First-principles data

Calculations on Rb$_{3}$NpV$_{2}$Se$_{6}$ [C2/m, #12] with r²SCAN+rVV10 yield an average Bader charge of Rb of 0.77 e, an average Bader charge of Np of 1.87 e, an average Bader charge of V of 1.37 e and an average Bader charge of Se of -1.15 e.